Calculated properties

| crystal | symmetry | method | crystallographic density Dx [g/cm³] | E_compound − E_competing phases [meV per atom] | E_coh [eV atom⁻¹] |
|---|---|---|---|---|---|
| monoclinic CsAlTe2 | C2/c, no. 15 | r2SCAN+rVV10 | 4.31 | -94 | 3.38 |